{"formula": "Ca₂ZnGa₆", "sg": "C2/m", "case": "(1 1 0) slab, 10.1 Å thick film", "xc": "DFT-HSE06", "computed band gap [eV]": 0.00}
{"formula": "AcHO₂", "sg": "P2₁", "case": "La replacing Ac, 1 out of 8", "xc": "DFT-r2SCAN", "computed largest gap near EF [eV]": 4.128, "computed HOMO-LUMO gap [eV]": 4.128}
{"formula": "MgCd₂ZnS₄", "sg": "R3m", "xc": "DFT-PBEsol", "Debye characteristic temperature from elastic data [K]": 262.1}
{"formula": "Au₂Ag₇", "sg": "P3̄1m", "case": "Pt replacing Ag (next to 10 Ag and 2 Au), 1 out of 21", "xc": "DFT-PBEsol", "remark": "doubtful", "N(E) within ~0.4 eV of EF [states/eV per atom]": 0.241}
{"formula": "Hf3Zr2Ti2N7", "sg": "C2/m", "case": "(001) surface, 13.9 Å film", "xc": "rev-vdW-DF2", "WF [eV]": 2.82}
{"formula": "In₂Al", "sg": "Fddd", "xc": "PET-MAD-S 1.6 (machine-learned potential)", "atomic volume [A^3/atom]": 23.1}
{"formula": "Ti₃Sn", "sg": "Pm3̄m", "case": "Pt replacing Ti, 1 out of 24", "xc": "HSEsol", "N(E) within ~0.4 eV of EF [states/eV per atom]": 0.936}
{"formula": "Sn6SSe5", "sg": "C2/m", "xc": "PET-OMat-S (machine-learned potential)", "Hill-averaged shear modulus GH [GPa]": 22.39, "Young's modulus E in the Hill approximation [GPa]": 58.21, "Poisson's ratio from the Hill-averaged bulk and shear moduli": 0.300, "longitudinal sound speed in the polycrystalline material [km/s]": 3.684, "isotropic aggregate VS [km/s]": 1.970, "Debye characteristic temperature from elastic data [K]": 217.5}
{"formula": "CoTeS2", "sg": "R-3m", "case": "neutral Co vacancy, 28-atom cell, from the pure elements", "xc": "MS-PBEl", "remark": "doubtful: it includes the strain energy of another functional's geometry", "formation energy [eV]": 1.98}
{"formula": "Cu₂ZnSnSeTe₃", "sg": "Cm", "xc": "r²SCAN+D3(BJ)-ATM", "N(E) within ~0.2 eV of EF [states/eV per atom]": 0.053}
{"formula": "AuInSb", "sg": "P3m1", "case": "neutral vacancy on the In sublattice, simulation box of 27 atoms", "xc": "DFT-r2SCAN", "average displacement of first-nearest-neighbor atoms away from the defect site [Å]": -0.212, "maximum host-atom displacement Δr_max [Å]": 2.116}
{"formula": "ZrTa₂Fe₃", "sg": "P4/mmm", "case": "(1 0 1) slab, 11.6 Å thick film", "xc": "DFT-PBEsol", "N(E) within ~0.2 eV of EF [states/eV per atom]": 0.831, "degree of spin polarisation around EF [%]": 35.04, "maximum local spin moment [Bohr magnetons]": 0.784}
{"formula": "Tl₂SeI₄", "sg": "I4/mmm", "case": "(1 0 1) slab, 11.7 Å thick film", "xc": "r²SCAN+SOC", "conduction band minimum below the vacuum level [eV]": 3.88}
{"formula": "K₂HSBr", "sg": "P2₁/m", "xc": "PBEsol+D3(BJ)", "harmonic mean of the directional hole effective masses [m₀]": 1.841}
{"formula": "Pt7Ni2", "case": "(11-20) film, about 7 Å thick ({211} on the underlying cubic axes), with Pd for the outermost Pt", "xc": "HSEsol", "N(E) within ~0.2 eV of EF [states/eV per atom]": 0.478, "degree of spin polarisation around EF [%]": -40.45, "maximum local spin moment [Bohr magnetons]": 1.475}
{"formula": "Te₂Se", "sg": "P6₃mc", "case": "nanosheet, 2L", "xc": "rVV10", "me* [m₀]": 0.08}
{"formula": "Au₂Cu₂SnBi", "sg": "I4mm", "case": "(1 0 0) slab, 8.4 Å thick film", "xc": "r²SCAN+rVV10", "remark": "doubtful", "N(E) within ~0.2 eV of EF [states/eV per atom]": 0.372}
{"formula": "LiLa₂CuO₂S₂", "sg": "P4̄m2", "case": "Cd replacing Cu, 1 out of 4", "xc": "SG4", "energy of substitution [eV]": 1.61}
{"formula": "Ba₂HfS₄", "sg": "P2₁/m", "xc": "r²SCAN+rVV10", "computed largest gap near EF [eV]": 2.855, "computed HOMO-LUMO gap [eV]": 2.855}
{"formula": "Mg₂ZnO₃", "sg": "P4/nmm", "case": "(1 0 0) slab, 9.0 Å thick film", "xc": "DFT-r2SCAN", "conduction band minimum below the vacuum level [eV]": 3.16}
{"formula": "MgZnO2", "sg": "Cm", "case": "neutral Mg vacancy (site 1 of 3), 36-atom cell", "xc": "DFT-PBEsol", "computed largest gap near EF [eV]": 1.885, "computed HOMO-LUMO gap [eV]": 0.000, "measured": "Mg0.5Zn0.5O (alloy): band gap = 4.5 eV (film, metastable solid solution)"}
{"formula": "NiCu₅", "sg": "P3̄m1", "case": "(101̄0) slab, 6.5 Å thick film", "xc": "HISS", "remark": "doubtful: it includes the strain energy of another functional's geometry", "surface energy per unit area [J m-2]": 1.43}
{"formula": "Ca₂ScPd₃", "sg": "P4/mmm", "case": "(1 0 1) slab, 9.6 Å thick film", "xc": "optB86b-vdW", "remark": "doubtful: it includes the strain energy of another functional's geometry", "surface energy per unit area [J m-2]": 1.39}
{"formula": "NaMnSi₂O₆", "sg": "C2/c", "xc": "DD-r²SCANH", "computed largest gap near EF [eV]": 3.831, "computed HOMO-LUMO gap [eV]": 3.831, "maximum local spin moment [Bohr magnetons]": 3.783}